First-principles data

* Ti₄AuSnN₂ (P6̄m2): DFT-r2SCAN minimum Ti–N interatomic distance 2.08 Å, minimum Ti–Au interatomic distance 2.83 Å, minimum Ti–Sn interatomic distance 2.91 Å
* BaCuZnGa₂ (I4̄m2): DFT-r2SCAN minimum Cu–Ga interatomic distance 2.56 Å, minimum Zn–Ga interatomic distance 2.56 Å, minimum Ba–Cu interatomic distance 3.46 Å
* Ca₂AgAu₂ (P4/mbm): DFT-r2SCAN DOS(EF) (with SOC) 0.33 per eV per atom
* Sr₂CaMg₃Sn₄ (P4̄m2): DFT-r2SCAN electric field gradient Vzz at Sr 2.05 ×10²¹ V/m², η of the EFG at Sr 0.71, Sr quadrupolar coupling magnitude 15.1 MHz, highest NQR transition frequency for Sr 2.41 MHz, electric field gradient Vzz at Ca -0.89 ×10²¹ V/m², η of the EFG at Ca 0.00